First-principles data

[HSE06] α-Al2O3 (R-3c), Mg on Al's site, charge +1, spin 1, about C1 symmetry, nucleus: O with 3 Al at 1.87 to 2.05 Å and 1 Mg at 2.36 Å, with the most spin: smallest-magnitude principal value of the ¹⁷O hyperfine tensor = 31.5 MHz, ¹⁷O A-tensor eigenvalue of intermediate magnitude = 31.6 MHz, largest-magnitude principal value of the ¹⁷O hyperfine tensor = -138 MHz, core spin-polarisation contribution to A_iso(¹⁷O) = 47.6 MHz
[HSE06] baddeleyite-type hafnia, complex formed by substitutional carbon on the oxygen site and substitutional silicon on the hafnium site, charge +3, spin 1/2, on the O site with 3 Hf at a mean 2.08 Å, about C1 symmetry, nucleus: O with 1 C at 1.33 Å and 2 Hf at 2.11 to 2.32 Å, 1.33 Å from the atom with the most spin: smallest-magnitude principal value of the ¹⁷O hyperfine tensor = 3.89 MHz, ¹⁷O A-tensor eigenvalue of intermediate magnitude = 5.06 MHz, largest-magnitude principal value of the ¹⁷O hyperfine tensor = -61.3 MHz, core spin-polarisation contribution to A_iso(¹⁷O) = 16.9 MHz
[HSE06] monoclinic zirconium dioxide (P2₁/c), complex formed by substitutional carbon on the oxygen site and hydrogen at an interstitial site, charge 0, spin 1/2, on the O site with 3 Zr at a mean 2.09 Å, about C1 symmetry, nucleus: O with 4 Zr at 2.17 to 2.31 Å, 2.91 Å from the atom with the most spin (remark: this charge is never the stable one): smallest-magnitude principal value of the ¹⁷O hyperfine tensor = -6.17 MHz, ¹⁷O A-tensor eigenvalue of intermediate magnitude = -6.26 MHz, largest-magnitude principal value of the ¹⁷O hyperfine tensor = -15.6 MHz, core spin-polarisation contribution to A_iso(¹⁷O) = 2.29 MHz
[HSE06] sinoite (disilicon dinitride oxide), complex formed by substitutional carbon on the nitrogen site and a nitrogen vacancy, charge +3, spin 1/2, about C1 symmetry, nucleus: O with 2 Si at 1.61 to 1.64 Å, 2.76 Å from the atom with the most spin: smallest-magnitude principal value of the ¹⁷O hyperfine tensor = -14.0 MHz, ¹⁷O A-tensor eigenvalue of intermediate magnitude = -14.0 MHz, largest-magnitude principal value of the ¹⁷O hyperfine tensor = -24.5 MHz, core spin-polarisation contribution to A_iso(¹⁷O) = 2.40 MHz
[HSE06] MgO (Fm-3m), interstitial O, charge +1, spin 1/2, about C2h symmetry, nucleus: O with 1 O at 1.32 Å and 3 Mg at 1.95 to 2.12 Å, part of the defect and with the most spin, mean of 2 alike: smallest-magnitude principal value of the ¹⁷O hyperfine tensor = 39.8 MHz, ¹⁷O A-tensor eigenvalue of intermediate magnitude = 41.2 MHz, largest-magnitude principal value of the ¹⁷O hyperfine tensor = -172 MHz, core spin-polarisation contribution to A_iso(¹⁷O) = 57.5 MHz
[HSE06] HfSiO₄ (hafnium silicate) (I4₁/amd), substitutional nitrogen on the oxygen site, charge +3, spin 1, about C1 symmetry, nucleus: O with 1 N at 1.29 Å, 1 Si at 1.77 Å and 1 Hf at 2.68 Å, 1.29 Å from the atom with the most spin (remark: this charge is never the stable one; a lower, rearranged state exists): smallest-magnitude principal value of the ¹⁷O hyperfine tensor = 9.87 MHz, ¹⁷O A-tensor eigenvalue of intermediate magnitude = -20.9 MHz, largest-magnitude principal value of the ¹⁷O hyperfine tensor = -41.8 MHz, core spin-polarisation contribution to A_iso(¹⁷O) = 20.9 MHz
[HSE06] alpha-quartz SiO2 (P3221), S on O's site, charge +1, spin 1/2, about C1 symmetry, nucleus: O with 2 Si at 1.58 to 1.63 Å, 3.01 Å from the atom with the most spin: smallest-magnitude principal value of the ¹⁷O hyperfine tensor = 2.84 MHz, ¹⁷O A-tensor eigenvalue of intermediate magnitude = 2.98 MHz, largest-magnitude principal value of the ¹⁷O hyperfine tensor = -13.0 MHz, core spin-polarisation contribution to A_iso(¹⁷O) = 4.24 MHz
[HSE06] hexagonal lanthana (P3̄m1), complex formed by hydrogen at an interstitial site and the oxygen self-interstitial, charge 0, spin 1/2, about Cs symmetry, nucleus: O with 1 H at 1.47 Å and 4 La at 2.30 to 3.02 Å, part of the defect, 2.02 Å from the atom with the most spin (remark: this charge is never the stable one): smallest-magnitude principal value of the ¹⁷O hyperfine tensor = -34.2 MHz, ¹⁷O A-tensor eigenvalue of intermediate magnitude = -34.3 MHz, largest-magnitude principal value of the ¹⁷O hyperfine tensor = -248 MHz, core spin-polarisation contribution to A_iso(¹⁷O) = 61.0 MHz
[HSE06] bixbyite indium(III) oxide (Ia3̄), complex formed by substitutional nitrogen on the oxygen site and substitutional nitrogen on the oxygen site, charge +3, spin 1/2, about C1 symmetry, nucleus: O with 4 In at 2.12 to 2.23 Å, 2.82 Å from the atom with the most spin: smallest-magnitude principal value of the ¹⁷O hyperfine tensor = 3.28 MHz, ¹⁷O A-tensor eigenvalue of intermediate magnitude = 3.89 MHz, largest-magnitude principal value of the ¹⁷O hyperfine tensor = -8.47 MHz, core spin-polarisation contribution to A_iso(¹⁷O) = 3.19 MHz
[HSE06] InGaZnO₄ (IGZO) (P2/m), substitutional iron on the gallium site, Ga and Zn ordered in rows, charge +1, spin 2, about Cs symmetry, nucleus: O with 1 Fe at 1.89 Å, 1 Ga at 1.92 Å and 1 Zn at 2.02 Å, 1.89 Å from the atom with the most spin, mean of 2 alike: smallest-magnitude principal value of the ¹⁷O hyperfine tensor = -11.4 MHz, ¹⁷O A-tensor eigenvalue of intermediate magnitude = -11.9 MHz, largest-magnitude principal value of the ¹⁷O hyperfine tensor = -16.7 MHz, core spin-polarisation contribution to A_iso(¹⁷O) = 4.24 MHz
[HSE06] rutile tin dioxide (P4₂/mnm), complex formed by substitutional nitrogen on the oxygen site and an oxygen vacancy, charge +2, spin 1/2, about C2v symmetry, nucleus: O with 3 Sn at 1.96 to 2.06 Å, 3.32 Å from the atom with the most spin, mean of 2 alike: smallest-magnitude principal value of the ¹⁷O hyperfine tensor = 0.67 MHz, ¹⁷O A-tensor eigenvalue of intermediate magnitude = 0.77 MHz, largest-magnitude principal value of the ¹⁷O hyperfine tensor = 1.01 MHz, core spin-polarisation contribution to A_iso(¹⁷O) = -0.24 MHz
[HSE06] 4H-silicon carbide, oxygen at an interstitial site, 4H polytype, charge +1, spin 1/2, about Cs symmetry, nucleus: O with 1 C at 1.39 Å and 2 Si at 1.76 Å, part of the defect, 1.39 Å from the atom with the most spin: smallest-magnitude principal value of the ¹⁷O hyperfine tensor = 6.17 MHz, ¹⁷O A-tensor eigenvalue of intermediate magnitude = 7.18 MHz, largest-magnitude principal value of the ¹⁷O hyperfine tensor = -23.7 MHz, core spin-polarisation contribution to A_iso(¹⁷O) = 6.33 MHz
[HSE06] wurtzite ZnO (P63mc), P on O's site, charge 0, spin 1/2, about C1 symmetry, nucleus: O with 4 Zn at 1.96 to 1.98 Å, 3.29 Å from the atom with the most spin: smallest-magnitude principal value of the ¹⁷O hyperfine tensor = -5.16 MHz, ¹⁷O A-tensor eigenvalue of intermediate magnitude = -5.34 MHz, largest-magnitude principal value of the ¹⁷O hyperfine tensor = -18.5 MHz, core spin-polarisation contribution to A_iso(¹⁷O) = 3.57 MHz
[HSE06] β-silicon nitride (P6₃/m), complex formed by substitutional aluminum on the silicon site and oxygen at an interstitial site, charge +1, spin 1, about C1 symmetry, nucleus: O with 1 N at 1.45 Å and 1 Al at 1.92 Å, part of the defect, 3.63 Å from the atom with the most spin: smallest-magnitude principal value of the ¹⁷O hyperfine tensor = 17.4 MHz, ¹⁷O A-tensor eigenvalue of intermediate magnitude = 18.8 MHz, largest-magnitude principal value of the ¹⁷O hyperfine tensor = -90.4 MHz, core spin-polarisation contribution to A_iso(¹⁷O) = 31.3 MHz